Calculated properties

4H-SiC, C–N complex (C_i–N_i), 4H polytype, charge +1, Cs symmetry, local vibrational mode: the 5th highest of 5, in a phonon gap
functional: r2SCAN meta-GGA
kinetic energy distribution (KED) fraction for the N atom in the defect: 0.40
fraction of the mode's kinetic energy on a nearby Si atom: 0.19
fraction of the mode's kinetic energy on a Si atom 1.82 Å from the defect's N atom (larger fraction of 2 such atoms): 0.04
mode KE fraction on one Si at 1.82 Å from defect N (lower of 2 values): 0.03
fractional contribution to the mode kinetic energy from a Si neighbour 1.71 Å away from the C of the defect: 0.02
vibration angle of the defect's N atom with respect to the c-axis: 31 °

sapphire (Al2O3), Au replacing Al (AuAl)
functional: r2SCAN meta-GGA
remark: this charge state isn't settled
distance between Au and its nearest neighbor O in the -4 charge state: 2.31 Å
displacement of Au from the lattice site in charge state -4: 1.12 Å

the aqueous equilibrium [SnF5(OH)]²⁻ + HF ⇌ [SnF6]²⁻ + H2O
functional: ωB97M-V/SMD//B3LYP-D4 with no outer waters
remark: not checked against measurements, and ωB97M-V/SMD's mean absolute error on binding constants is 8.1 log units
log10(Keq) at T = 25 °C: 7.7
standard reaction Gibbs energy at 25 °C: -44.0 kJ mol⁻¹

tetragonal P42/nmc phase of HfO2 with P substituting on 12.5% of the cation sublattice, charge-balanced by vacancies on 3.12% of the cation sites, fully relaxed Hf27P4O64 supercell, one special quasi-random structure
functional: r2SCAN+rVV10
remark: the tetragonal cell is distorted, and is tetragonal only on average
CN_eff(P): 4.0
average bond distance of P to its bonded neighbors: 1.556 Å
CN_eff(Hf): 6.1
average bond distance of Hf to its bonded neighbors: 2.107 Å
CN_eff(O): 2.6
average bond distance of O to its bonded neighbors: 1.963 Å